Computed values

[RPBE on rescaled r2SCAN geometries] Ru in P6_3/mmc, self-supporting film (orientation (0001), thickness 1.07 nm), 5 layers of atoms, upper face decorated with ordered nitrogen adatoms (7.9 nm⁻²), J ∥ [1-100], T = 300 K (remark: not checked against measurements): ballistic conductance per unit width for a Fermi level shift of -0.2 eV = 17.1 G₀/nm, ballistic conductance per unit width for a Fermi level shift of -0.1 eV = 17.8 G₀/nm, ballistic conductance per unit width for a Fermi level shift of +0.1 eV = 18.4 G₀/nm, ballistic conductance per unit width for a Fermi level shift of +0.2 eV = 19.2 G₀/nm